Simulation summary

rev-vdW-DF2 run on Si2O3H2 [R-3] finished: electron band mass = 1.25 m_0
PBE+D3(BJ) run on ordered In0.5Al0.5N [Pmn21] finished: electron band mass = 0.18 m_0
PBEsol run on TeSnO4 [Cmmm] finished: electron band mass = 0.43 m_0
PBE run on LiSbTe2 [R-3m] finished: electron band mass = 0.15 m_0
PBE run on WHfO5 [Pmn21], -2% biaxial strain in the (010) plane finished: electron band mass = 0.88 m_0
PBE run on In7P6As [Cm] finished: electron band mass = 0.05 m_0
r2SCAN run on ZrSc2SrO6 [R32] finished: electron band mass = 0.76 m_0
RPBE run on HgCd6Te7 [R3m] finished: electron band mass = 0.04 m_0
PBE run on cubic SbRb3 finished: electron band mass = 0.09 m_0
PBE run on B2HfO5 [P21/c] finished: electron band mass = 2.07 m_0
PBE run on WZrCs2Cl6 [P-3m1] finished: electron band mass = 0.08 m_0
LDA run on SnHfPb2O6 [P4/m] finished: electron band mass = 0.28 m_0